Computed values

tantalum(III) nitride (space group P6₃mc) by optB88-vdW (remark: doubtful) => ⟨vF⟩ 2.924 10⁵ m/s